{"formula": "SrPtPd2As", "sg": "C2/m", "case": "Ca substituting for Sr, 1 in 6", "xc": "GGA-PBEsol", "DOS near EF (about ±0.4 eV) [states/eV per atom]": 0.453}
{"formula": "Ir2RhPt", "sg": "P4/mmm, tetragonal", "case": "neutral antisite Rh on the Ir sublattice (RhIr), simulation box of 32 atoms", "xc": "GGA-PBEsol", "DOS near EF (about ±0.4 eV) [states/eV per atom]": 1.296}